DFT-PBEsol predicts that the (001) surface of MnS2 (Pa-3) (8.2 Å film) (remark: doubtful) has an electron work function of 4.74 eV.
DFT-r2SCAN gives the TiHfGe<sub>2</sub>Si<sub>2</sub>(110) surface (F222) (10.9 Å thick film) an electron work function of 3.99 eV.